DFT results

compound  symmetry  case  functional  remark  bulk modulus [GPa]
BaFeCoO6  P312  at 1.5 GPa  CHGNet 0.3.0 (machine-learned potential)  -  84
Cu2MnSiS3Se  #8  in the Cu2CdSiS3Se lattice  PBEsol  -  67
SrPbO2  #164  -  MACE-MPA-0 (machine-learned potential)  -  77
LaPd5  #216  -  SevenNet-0 (machine-learned potential)  -  115
Cu5Zn4Al  P4/mmm  -  PBEsol  -  137
Pt3In  #139  -  PET-OMat-S (machine-learned potential)  -  186
Y6FeO12  #148  -  MACE-MPA-0 (machine-learned potential)  -  131
ZnPtF6  #163  -  PBEsol  -  47
Cu2CdSiTe4  #39  -  PET-MAD-S 1.6 (machine-learned potential)  -  49
In3Al2PSb4  C2  -  MACE-MPA-0+D3(BJ) (machine-learned potential)  -  55
HfV2N3  #11  in the HfTi2N3 lattice  MACE-MPA-0 (machine-learned potential)  -  151
Co5WSi4  #123  -  r2SCAN  -  250
Pb3AsClBr2  #123  -  PBEsol  doubtful: differences from other cells or methods may come from unequal k-meshes, smearings or other settings  40
Sc3Zn  Pm-3m  -  MACE-MPA-0 (machine-learned potential)  -  57
CaAgTeI  #166  -  PET-MAD-S 1.6+D3(BJ) (machine-learned potential)  -  24
Hf4SnS3Se7  #156  -  PET-MAD-S 1.6+D3(BJ) (machine-learned potential)  -  36
BaAl  #2  -  r2SCAN  -  24
La2Rh4FeAs3  #115  -  MACE-MPA-0 (machine-learned potential)  -  130
CrPd5Cu2  #139  in the CrNi5Cu2 lattice  MACE-MPA-0 (machine-learned potential)  -  499
Hg2STe  I-42d  -  Stillinger-Weber (force field)  -  52
Ag7Pd2  #139  -  PET-OMat-S (machine-learned potential)  -  101
Cu4Zn5  #139  -  PET-MAD-S 1.6 (machine-learned potential)  doubtful: it relaxed to a cell whose proportions differ from the given one's by over 8%  110
Ti3TaMg2C2  P3m1  -  r2SCAN  -  110
NiCuIn2  #187  -  PET-OMat-S (machine-learned potential)  -  79
FeGe4S2Te3  #8  -  SevenNet-l3i5 (machine-learned potential)  -  30
ordered Cd0.25Hg0.25Zn0.5Te  #6  -  Stillinger-Weber (force field)  -  48
CsFe2As2  #139  -  PBEsol  -  52
YPdMn  #51  -  r2SCAN  not the ground state; doubtful  110
NaCaTlSi  #216  -  PET-OMat-S (machine-learned potential)  -  33
AuIn3P2Te2  #115  -  N12  -  57
YLuFe2In4  #38  -  MACE-MPA-0 (machine-learned potential)  -  71
Ag4Cd5Al  #123  -  MACE-MPA-0 (machine-learned potential)  -  60